## interstitial C near the interface of nitrided SiO2 on the polar faces of 4H-SiC, 5.6 Å into the amorphous SiO2 from interface 1, the Si face, (0001), of 4H-SiC against nitrided SiO2, bonded to 1 O + 1 Si at charge +2, bonded to 1 O + 2 Si at charge -1
HSE06 results
remark: one site in one model; one charge is only metastable; includes a wider rearrangement of the stack; this method missed its lab check; includes rebonding
ε_vert(-1 → 0) − E_VBM of 4H-SiC: 1.01 eV
E(q = 0, geometry of q = -1) − E(q = 0, relaxed geometry): 2.17 eV
1D configuration coordinate offset ΔQ, charge states 0/-1: 14.4 amu^½ Å